Computed values

* Co₂SrP₂ (space group I4/mmm, no. 139), -0.8% [001] uniaxial strain: LDA computed band gap 0.00 eV
* NiCoGeSi (space group Pmm2, no. 25), -2.25% [100] uniaxial strain: SevenNet-l3i5 (machine-learned potential) volume 12.2 Å³/atom
* AlCo₃ (space group Immm, no. 71): BLYP density of states within about 0.2 eV of the Fermi level 1.084 states/eV per atom, mean Fermi velocity 2.618 10⁵ m/s, spin polarisation near the Fermi level -63.16 %, largest spin moment on one atom 1.530 μB
* Sn₂Mo (space group P6₂22, no. 180): PBE volume 19.9 Å³/atom
* NiPtAg2Au4 (space group P4/mmm): EAM (force field) (remark: without LO-TO splitting) highest zone-center phonon frequency 177 cm-1
* SnTiPb₂O₆ (space group Fm-3m, no. 225): PBEsol (remark: without LO-TO splitting) highest zone-center phonon frequency 798 cm-1
* CrCuK₃O₄ (space group Cmcm, no. 63): PBE+U volume 18.1 Å³/atom
* akimotoite (MgSiO3) (space group R-3), +1% uniaxial strain along [0001]: rigid-ion Morse (force field) lowest optical phonon at the zone centre (negative if imaginary) 189.1 cm⁻¹